{"formula": "ordered Mg0.5Zn0.5Se", "sg": "P-4m2", "case": "Cr replacing Mg (Cr_Mg), chemically ordered alloy", "xc": "r2SCAN+rVV10", "local moment on the Cr atom (charge 0, in its PAW sphere) [μB]": 3.36, "local moment on the Cr atom (charge -1, in its PAW sphere) [μB]": 3.74}
{"formula": "MgZn3Se4", "sg": "P-43m", "case": "Cr on Mg's site, an ordered alloy", "xc": "r2SCAN", "local moment on the Cr atom (charge 0, in its PAW sphere) [μB]": 3.37, "local moment on the Cr atom (charge -1, in its PAW sphere) [μB]": 3.75}